{"compound": "orthorhombic KCaFeRu3P4", "space_group": "Pmm2, #25", "system": "double counting: fixed, bands: r2scan, kelvin: 600", "method": "r²SCAN+DMFT at 600 K with a fixed double counting, paramagnetic", "calculated paramagnetic-phase band gap from dynamical mean-field theory [eV]": 0.0, "DMFT mass enhancement": 1.20, "Sommerfeld coefficient γ per formula unit from DMFT [mJ/(mol K²)]": 9.2, "largest persistent on-site moment along one axis in the paramagnetic DMFT solution [Bohr magnetons]": 0.25, "largest DMFT instantaneous local moment m_inst along the spin quantisation axis [Bohr magnetons]": 1.72}